Computed values

Crystal & Symmetry & Theory & Remark & Energy of formation [eV/atom] & lab value \\
\hline
Bi4LaPt4Y3 & Cm, #8 & PBEsol & - & -1.04 & - \\
La2NiO10Ti3 & I-4m2, #119 & PBEsol & - & -3.00 & - \\
GeScSiV & Pmc21, #26 & SevenNet-l3i5 (machine-learned potential) & - & -0.45 & - \\
cubic perovskite AlO3Y & - & PBEsol+D3(BJ)-ATM & - & -3.38 & AlO3Y (perovskite, Pnma): formation enthalpy = -1813.4 kJ/mol (298 K) \\
CoIrO6Pt2 & Cmmm, #65 & PBE+U & - & -1.01 & - \\
HfNb2O8Zr & Cm, #8 & r²SCAN & doubtful: it includes the strain energy of another functional's geometry & -3.22 & - \\
Ag2CaO2 & C2/c, #15 & revPBE & - & -1.20 & - \\
Hf4CN3 & Pmmm & LDA & doubtful: it includes the strain energy of another functional's geometry & -2.11 & - \\
Nb2Ti7 & P-6m2, #187 & optB86b-vdW & doubtful: it includes the strain energy of another functional's geometry & 0.04 & - \\
Hf2PtS4Se2 & P-3m1 & rev-vdW-DF2 & - & -1.18 & - \\
SiV2 & P63/mmc, #194 & r²SCAN & doubtful: it includes the strain energy of another functional's geometry & -0.40 & - \\
CdHgTe3Zn & Cm, #8 & r²SCAN & - & -0.43 & - \\